{"formula": "CaAg3Ga2", "sg": "Cmmm", "case": "+1% biaxial strain in the (001) plane", "xc": "MACE-MPA-0 (machine-learned potential)", "V/N [A^3/atom]": 21}